C8H5Br3FNO (P-1, No. 2)
functional: r²SCAN with spin–orbit coupling
spin splitting of the valence band: 0.00 meV
valence-band spin-splitting constant: 0.00 eV Å
conduction-band spin splitting: 0.00 meV
linear spin-splitting coefficient of the conduction band: 0.00 eV Å

CaAg3Au (I4mm, No. 107)
functional: DFT-r2SCAN
spectral position of the reflectivity minimum: 700 nm
R_min at the reflectivity dip: 66 %

C2H6CoO6 (P21/c)
functional: r²SCAN+U+rVV10
bulk modulus divided by modulus of rigidity: 2.40
longitudinal acoustic velocity: 4.61 km s⁻¹
transverse acoustic velocity: 2.38 km s⁻¹
average sound velocity: 2.67 km s⁻¹
T_Debye: 379 K
theoretical minimum κL: 1.2 W m-1 K-1

SrIr2In9 (P6/mmm, No. 191)
functional: DFT-r2SCAN
avg. Bader charge (Sr): 1.43 e
avg. Bader charge (Ir): -1.34 e
avg. Bader charge (In): 0.14 e

SrIrTeO6 (P312, No. 149)
functional: DFT-r2SCAN
bulk modulus K: 105 GPa

ZrAu6In (Pmm2, No. 25)
functional: DFT-r2SCAN
reflectance at 450 nm: 55 %
reflectance at 550 nm: 55 %
reflectance at 633 nm: 58 %
reflectance at 650 nm: 58 %

zinc blende ZnPo
functional: r²SCAN+rVV10
mean Bader atomic volume of zinc: 18.8 Å³
mean Bader atomic volume of polonium: 43.3 Å³

Ga3Ge (Fm-3m)
functional: DFT-r2SCAN
remark: elastically unstable
elastic tensor component C11: 51.7 GPa
elastic tensor component C12: 63.8 GPa
elastic tensor component C44: 4.9 GPa

SrNiSn3 (Pmn2_1, No. 31)
functional: DFT-r2SCAN
dNN(Ni–Sn): 2.48 Å
dNN(Sr–Ni): 3.14 Å

L12 Pt3Ga
functional: DFT-r2SCAN
bulk modulus K: 241 GPa

Ti4AuC2 (Cmcm, No. 63)
functional: DFT-r2SCAN
imaginary part of the interband dielectric function at 3 eV: 14
imaginary part of the interband dielectric function at 5 eV: 9.4

PbTe (Cmcm, No. 63)
functional: r²SCAN+rVV10
elastic tensor component C11: 73.5 GPa
elastic tensor component C12: 2.9 GPa
elastic tensor component C13: 47.2 GPa
elastic tensor component C22: 47.3 GPa
elastic tensor component C23: 7.0 GPa
elastic tensor component C33: 75.4 GPa